{"formula": "non-crystalline In–Ga–Zn oxide with [In]:[Ga]:[Zn] = 3:1:1", "case": "In atom (neighbours O at 2.11, 2.16, 2.25, 2.26, 2.35 and 2.36 Å; nearest metal In at 3.04 Å; 4.06 Å from the defect) at an O vacancy (charge +1; the missing O was bonded to 3 In; nearest metals In at 2.1 Å, In at 2.1 Å, In at 2.1 Å, Ga at 3.5 Å and In at 3.8 Å)", "xc": "r2SCAN", "remark": "not checked against measurements; a learned potential made the glass; this method's Ga and In couplings were 30 to 70% too small in two measured radicals; the isotropic part lacks core polarization; this form is never the stable one in HSE06", "isotropic ¹¹⁵In hyperfine coupling [MHz]": 73.6, "principal ¹¹⁵In hyperfine value (smallest in size) [MHz]": 71.4, "principal ¹¹⁵In hyperfine value (middle in size) [MHz]": 71.6, "principal ¹¹⁵In hyperfine value (largest in size) [MHz]": 77.8}
{"formula": "amorphous InGaO_x (In/Ga = 1/1)", "case": "In atom (neighbours O at 2.04, 2.16, 2.16 and 2.17 Å; nearest metal Ga at 3.41 Å; 2.03 Å from the defect) at an O vacancy (charge +1; the missing O was bonded to 3 In; nearest metals In at 2.0 Å, In at 2.0 Å, In at 2.4 Å, Ga at 3.2 Å and In at 3.5 Å)", "xc": "r2SCAN", "remark": "not checked against measurements; a learned potential made the glass; this method's Ga and In couplings were 30 to 70% too small in two measured radicals; the isotropic part lacks core polarization; this form is never the stable one in HSE06", "isotropic ¹¹⁵In hyperfine coupling [MHz]": 1421, "principal ¹¹⁵In hyperfine value (smallest in size) [MHz]": 1387, "principal ¹¹⁵In hyperfine value (middle in size) [MHz]": 1393, "principal ¹¹⁵In hyperfine value (largest in size) [MHz]": 1483}
{"formula": "low-density amorphous InGaZnO₄ (5.24 g/cm³)", "case": "In atom (neighbours O at 2.09, 2.12, 2.13, 2.16 and 2.26 Å; nearest metal In at 3.16 Å; 4.21 Å from the defect) at an O vacancy (charge +1; the missing O was bonded to 2 Ga and 1 Zn; nearest metals Ga at 1.8 Å, Ga at 1.8 Å, Zn at 2.2 Å, Ga at 3.2 Å and In at 3.4 Å)", "xc": "r2SCAN", "remark": "not checked against measurements; a learned potential made the glass; this method's Ga and In couplings were 30 to 70% too small in two measured radicals; the isotropic part lacks core polarization; this form is never the stable one in HSE06", "isotropic ¹¹⁵In hyperfine coupling [MHz]": 113, "principal ¹¹⁵In hyperfine value (smallest in size) [MHz]": 109, "principal ¹¹⁵In hyperfine value (middle in size) [MHz]": 109, "principal ¹¹⁵In hyperfine value (largest in size) [MHz]": 121}
{"formula": "amorphous InGaO_x (In/Ga = 3/1)", "case": "In atom (neighbours O at 2.07, 2.12, 2.17, 2.27 and 2.30 Å; nearest metal Ga at 3.10 Å; 4.79 Å from the defect) at an O vacancy (charge +1; the missing O was bonded to 2 In and 1 Ga; nearest metals Ga at 1.8 Å, In at 2.5 Å, In at 2.6 Å, Ga at 2.9 Å and In at 3.6 Å)", "xc": "r2SCAN", "remark": "not checked against measurements; a learned potential made the glass; it may ionize in a larger cell; this method's Ga and In couplings were 30 to 70% too small in two measured radicals; the isotropic part lacks core polarization; this form is never the stable one in HSE06", "isotropic ¹¹⁵In hyperfine coupling [MHz]": 51.4, "principal ¹¹⁵In hyperfine value (smallest in size) [MHz]": 49.8, "principal ¹¹⁵In hyperfine value (middle in size) [MHz]": 50.5, "principal ¹¹⁵In hyperfine value (largest in size) [MHz]": 53.9}
{"formula": "amorphous In-Zn oxide (In:Zn = 1:2)", "case": "In atom (neighbours O at 2.11, 2.13, 2.13, 2.19, 2.19 and 2.52 Å; nearest metal Zn at 3.09 Å; 3.36 Å from the defect) at interstitial H (charge 0; as H on metal; nearest metals Zn at 1.7 Å, In at 2.4 Å, Zn at 2.8 Å, In at 2.9 Å and Zn at 3.1 Å)", "xc": "LAK on r²SCAN geometries", "remark": "a learned potential made the glass; the structure isn't a minimum in HSE06; the isotropic part lacks core polarization; this form is never the stable one in HSE06", "isotropic ¹¹⁵In hyperfine coupling [MHz]": -42.3, "principal ¹¹⁵In hyperfine value (smallest in size) [MHz]": -41.2, "principal ¹¹⁵In hyperfine value (middle in size) [MHz]": -41.9, "principal ¹¹⁵In hyperfine value (largest in size) [MHz]": -43.9}
{"formula": "non-crystalline In–Ga–Zn oxide with [In]:[Ga]:[Zn] = 2:3:1", "case": "In atom (neighbours O at 2.09, 2.11, 2.13, 2.21 and 2.32 Å; nearest metal In at 2.99 Å; 1.93 Å from the defect) at an O vacancy holding one H (charge 0; as H on metal; the missing O was bonded to 2 In, 1 Ga and 1 Zn; nearest metals In at 1.9 Å, In at 2.0 Å, In at 2.6 Å, In at 2.8 Å and Ga at 3.4 Å)", "xc": "r2SCAN", "remark": "not checked against measurements; a learned potential made the glass; this method's Ga and In couplings were 30 to 70% too small in two measured radicals; the isotropic part lacks core polarization; this form is never the stable one in HSE06", "isotropic ¹¹⁵In hyperfine coupling [MHz]": 817, "principal ¹¹⁵In hyperfine value (smallest in size) [MHz]": 771, "principal ¹¹⁵In hyperfine value (middle in size) [MHz]": 773, "principal ¹¹⁵In hyperfine value (largest in size) [MHz]": 907}
{"formula": "amorphous In-Ga-Zn oxide (In:Ga:Zn = 1:2:1)", "case": "In atom (neighbours O at 2.10, 2.14, 2.16 and 2.17 Å; nearest metal Ga at 2.98 Å; 1.85 Å from the defect) at an O vacancy (charge +1; the missing O was bonded to 1 In and 2 Ga; nearest metals Ga at 1.7 Å, In at 1.8 Å, Ga at 2.8 Å, Zn at 3.3 Å and Ga at 3.4 Å)", "xc": "r2SCAN", "remark": "not checked against measurements; a learned potential made the glass; this method's Ga and In couplings were 30 to 70% too small in two measured radicals; the isotropic part lacks core polarization; this form is never the stable one in HSE06", "isotropic ¹¹⁵In hyperfine coupling [MHz]": 2250, "principal ¹¹⁵In hyperfine value (smallest in size) [MHz]": 2187, "principal ¹¹⁵In hyperfine value (middle in size) [MHz]": 2188, "principal ¹¹⁵In hyperfine value (largest in size) [MHz]": 2374}
{"formula": "amorphous In-Ga-Zn oxide (In:Ga:Zn = 2:1:2)", "case": "In atom (neighbours O at 2.03, 2.03, 2.15 and 2.24 Å; nearest metal Zn at 3.01 Å; 2.07 Å from the defect) at an O vacancy (charge +1; the missing O was bonded to 1 In, 1 Ga and 1 Zn; nearest metals Ga at 1.7 Å, Zn at 2.0 Å, In at 2.1 Å, In at 3.3 Å and Zn at 3.4 Å)", "xc": "LAK on r²SCAN geometries", "remark": "not checked against measurements; a learned potential made the glass; the structure isn't a minimum in HSE06; the isotropic part lacks core polarization; this form is never the stable one in HSE06", "isotropic ¹¹⁵In hyperfine coupling [MHz]": 115, "principal ¹¹⁵In hyperfine value (smallest in size) [MHz]": 81.0, "principal ¹¹⁵In hyperfine value (middle in size) [MHz]": 85.0, "principal ¹¹⁵In hyperfine value (largest in size) [MHz]": 178}
{"formula": "amorphous InZnO_x (In/Zn = 1/3)", "case": "In atom (neighbours O at 2.04, 2.07, 2.08 and 2.10 Å; nearest metal Zn at 3.10 Å; 2.45 Å from the defect) at an O vacancy (charge +1; the missing O was bonded to 2 In and 2 Zn; nearest metals Zn at 1.8 Å, Zn at 2.3 Å, In at 2.4 Å, In at 2.6 Å and Zn at 2.8 Å)", "xc": "r2SCAN", "remark": "not checked against measurements; a learned potential made the glass; it may ionize in a larger cell; this method's Ga and In couplings were 30 to 70% too small in two measured radicals; the isotropic part lacks core polarization; this form is never the stable one in HSE06", "isotropic ¹¹⁵In hyperfine coupling [MHz]": 178, "principal ¹¹⁵In hyperfine value (smallest in size) [MHz]": 175, "principal ¹¹⁵In hyperfine value (middle in size) [MHz]": 175, "principal ¹¹⁵In hyperfine value (largest in size) [MHz]": 185}
{"formula": "non-crystalline In–Ga–Zn oxide with [In]:[Ga]:[Zn] = 5:1:6", "case": "In atom (neighbours O at 2.09, 2.14, 2.16, 2.22 and 2.24 Å; nearest metal In at 3.30 Å; 4.43 Å from the defect) at an O vacancy (charge +1; the missing O was bonded to 1 In, 1 Ga and 1 Zn; nearest metals Zn at 1.7 Å, Ga at 1.9 Å, In at 2.7 Å, Zn at 3.3 Å and Zn at 3.3 Å)", "xc": "r2SCAN", "remark": "not checked against measurements; a learned potential made the glass; it may ionize in a larger cell; this method's Ga and In couplings were 30 to 70% too small in two measured radicals; the isotropic part lacks core polarization; this form is never the stable one in HSE06", "isotropic ¹¹⁵In hyperfine coupling [MHz]": 100, "principal ¹¹⁵In hyperfine value (smallest in size) [MHz]": 98.0, "principal ¹¹⁵In hyperfine value (middle in size) [MHz]": 99.0, "principal ¹¹⁵In hyperfine value (largest in size) [MHz]": 103}
{"formula": "non-crystalline In–Ga–Zn oxide with [In]:[Ga]:[Zn] = 1:3:2", "case": "In atom (neighbours O at 2.10, 2.12, 2.15, 2.17, 2.25 and 2.32 Å; nearest metal Ga at 2.91 Å; 5.04 Å from the defect) at an O vacancy (charge +1; the missing O was bonded to 1 In, 1 Ga and 1 Zn; nearest metals Zn at 1.7 Å, Ga at 1.9 Å, In at 2.6 Å, Ga at 3.0 Å and Ga at 3.0 Å)", "xc": "HSE06 on r²SCAN geometries", "remark": "not checked against measurements; a learned potential made the glass; this method's Ga and In couplings were 30 to 70% too small in two measured radicals; the isotropic part lacks core polarization; this form is never the stable one in HSE06", "isotropic ¹¹⁵In hyperfine coupling [MHz]": 60.9, "principal ¹¹⁵In hyperfine value (smallest in size) [MHz]": 58.5, "principal ¹¹⁵In hyperfine value (middle in size) [MHz]": 58.6, "principal ¹¹⁵In hyperfine value (largest in size) [MHz]": 65.5}
{"formula": "non-crystalline In–Ga–Zn oxide with [In]:[Ga]:[Zn] = 3:2:1", "case": "In atom (neighbours O at 2.06, 2.10, 2.13, 2.14 and 2.36 Å; nearest metal In at 3.35 Å; 5.59 Å from the defect) at an O vacancy holding one H (charge 0; as H on metal; the missing O was bonded to 1 In, 1 Ga and 1 Zn; nearest metals Ga at 1.9 Å, In at 2.0 Å, Zn at 2.3 Å, In at 2.8 Å and Ga at 3.0 Å)", "xc": "HSE06 on r²SCAN geometries", "remark": "not checked against measurements; a learned potential made the glass; it may ionize in a larger cell; this method's Ga and In couplings were 30 to 70% too small in two measured radicals; the isotropic part lacks core polarization; this form is never the stable one in HSE06", "isotropic ¹¹⁵In hyperfine coupling [MHz]": 95.0, "principal ¹¹⁵In hyperfine value (smallest in size) [MHz]": 94.0, "principal ¹¹⁵In hyperfine value (middle in size) [MHz]": 94.0, "principal ¹¹⁵In hyperfine value (largest in size) [MHz]": 98.0}
{"formula": "amorphous InZnO_x (In/Zn = 1/1)", "case": "In atom (neighbours O at 2.15, 2.15, 2.20, 2.21, 2.28 and 2.32 Å; nearest metal Zn at 3.11 Å; 3.64 Å from the defect) at interstitial H (charge 0; as H on metal; nearest metals Zn at 1.7 Å, In at 2.1 Å, Zn at 2.4 Å, Zn at 2.9 Å and In at 3.0 Å)", "xc": "r2SCAN", "remark": "a learned potential made the glass; the structure isn't a minimum in HSE06; this method's Ga and In couplings were 30 to 70% too small in two measured radicals; the isotropic part lacks core polarization; this form is never the stable one in HSE06", "isotropic ¹¹⁵In hyperfine coupling [MHz]": -31.0, "principal ¹¹⁵In hyperfine value (smallest in size) [MHz]": -30.5, "principal ¹¹⁵In hyperfine value (middle in size) [MHz]": -31.0, "principal ¹¹⁵In hyperfine value (largest in size) [MHz]": -31.5}
{"formula": "non-crystalline In–Ga–Zn oxide with [In]:[Ga]:[Zn] = 3:1:2", "case": "In atom (neighbours O at 2.13, 2.13, 2.17, 2.21 and 2.23 Å; H at 1.87 Å; nearest metal Ga at 3.12 Å; 1.87 Å from the defect) at interstitial H (charge 0; as H on metal; nearest metals Zn at 1.7 Å, In at 1.9 Å, In at 2.8 Å, Zn at 2.9 Å and Zn at 3.0 Å)", "xc": "LAK on r²SCAN geometries", "remark": "a learned potential made the glass; the structure isn't a minimum in HSE06; the isotropic part lacks core polarization; this form is never the stable one in HSE06", "isotropic ¹¹⁵In hyperfine coupling [MHz]": -12.0, "principal ¹¹⁵In hyperfine value (smallest in size) [MHz]": 27.0, "principal ¹¹⁵In hyperfine value (middle in size) [MHz]": -29.0, "principal ¹¹⁵In hyperfine value (largest in size) [MHz]": -33.0}
{"formula": "non-crystalline In–Ga–Zn oxide with [In]:[Ga]:[Zn] = 5:1:3", "case": "In atom (neighbours O at 2.11, 2.12, 2.12, 2.14 and 2.15 Å; nearest metal Ga at 3.04 Å; 4.42 Å from the defect) at an O vacancy (charge +1; the missing O was bonded to 3 In and 1 Zn; nearest metals Zn at 1.9 Å, In at 2.1 Å, In at 2.2 Å, In at 2.8 Å and Zn at 3.0 Å)", "xc": "r2SCAN", "remark": "not checked against measurements; a learned potential made the glass; it may ionize in a larger cell; this method's Ga and In couplings were 30 to 70% too small in two measured radicals; the isotropic part lacks core polarization; this form is never the stable one in HSE06", "isotropic ¹¹⁵In hyperfine coupling [MHz]": 202, "principal ¹¹⁵In hyperfine value (smallest in size) [MHz]": 198, "principal ¹¹⁵In hyperfine value (middle in size) [MHz]": 198, "principal ¹¹⁵In hyperfine value (largest in size) [MHz]": 210}
{"formula": "amorphous In-Ga-Zn oxide (In:Ga:Zn = 2:1:1)", "case": "In atom (neighbours O at 2.11, 2.13, 2.14, 2.21 and 2.27 Å; nearest metal Ga at 3.29 Å; 4.88 Å from the defect) at an O vacancy (charge +1; the missing O was bonded to 4 In; nearest metals In at 1.9 Å, In at 2.3 Å, In at 2.5 Å, In at 2.7 Å and In at 3.6 Å)", "xc": "HSE06 on r²SCAN geometries", "remark": "not checked against measurements; a learned potential made the glass; this method's Ga and In couplings were 30 to 70% too small in two measured radicals; the isotropic part lacks core polarization; this form is never the stable one in HSE06", "isotropic ¹¹⁵In hyperfine coupling [MHz]": 67.6, "principal ¹¹⁵In hyperfine value (smallest in size) [MHz]": 65.9, "principal ¹¹⁵In hyperfine value (middle in size) [MHz]": 66.0, "principal ¹¹⁵In hyperfine value (largest in size) [MHz]": 71.0}